Simulation summary

Within optB88-vdW, a free-standing 2D crystal of WReS<sub>4</sub> (Cm) (layer count 1) is found to have an E<sub>vac</sub> − E<sub>F</sub> of 4.52 eV.
The (100) facet of ZrPtGe<sub>2</sub> (Pmn2<sub>1</sub>) (slab thickness = 6.1 Å) was studied in PBEsol, where its E<sub>vac</sub> − E<sub>F</sub> equals 4.42 eV.
A substitutional indium impurity at the tungsten site in a sheet of WTe<sub>2</sub> (25% In-doped) was studied in LDA, where its E<sub>vac</sub> − E<sub>F</sub> equals 4.74 eV.
In experiments on Pd2Si (P-62m), the work function is 5.1 eV. The (10-10) facet of Pd<sub>2</sub>Si (P-62m) (slab thickness = 16.7 Å) was studied in PBEsol, where its E<sub>vac</sub> − E<sub>F</sub> equals 4.69 eV.